Calculated properties

DFT-r2SCAN predicts that a random alloy of Be0.875Zn0.125SiN2 (Pna21) has a volume of 8.6 Å³/atom.
r2SCAN with HSE06 band edges gives the V(Si) defect in Ag2MgSiS4 (I-4, tetragonal) (in the growth that favours it most) (remark: further charges may be stable) a defect formation energy ΔHD,q (q = +2, EF = EV) of 1.22 eV, a defect formation energy ΔHD,q (q = +1, EF = EV) of 2.02 eV, a defect formation energy ΔHD,q (q = 0, EF = EV) of 2.96 eV, a defect formation energy ΔHD,q (q = -2, EF = EV) of 5.30 eV, a defect formation energy ΔHD,q (q = -3, EF = EV) of 7.21 eV and a defect formation energy ΔHD,q (q = -4, EF = EV) of 9.75 eV.
DFT-r2SCAN gives CrB-type ScSi (010) (outermost layer Sc, subsurface Si) an isotropic surface stress f (tensile positive) of 0.9 N/m.
r2SCAN+rVV10 predicts that PtSeO3 (C2/m, monoclinic) has a layer thickness z_max − z_min from atomic coordinates of 4.50 Å, a d_interlayer (bulk) of 6.17 Å and a minimum interlayer atom–atom distance of 3.05 Å.
DFT-r2SCAN gives La3FeSiS7 (11-20) (P63, hexagonal) (outermost layer La, subsurface La and S) a μ_loc (topmost Fe atoms) of 2.94 μ_B.
DFT-HSE06 predicts that the Bi(Pb) defect in Pb6B10O21 (P-1, triclinic) (site 2i at 0.24 0.26 0.06) (remark: further charges may be stable) has an ε(1+/1-) − Ev of 3.42 eV and an Ec − ε(1+/1-) of 0.94 eV.
DFT-r2SCAN predicts that In and Zr on each other's sites in Zr-Co-In compound Zr6CoIn2 (P-62m, hexagonal) (charge: 0) has a formation energy of a pair of neighbouring anti-site defects of 0.83 eV.
DFT-r2SCAN gives the neutral V(La) defect in lanthanum rhodium silicide La2Rh3Si5 (Ibam, orthorhombic) (La-rich) a formation energy before geometry optimization of 5.08 eV and a change in total magnetization of 0.0 μ_B.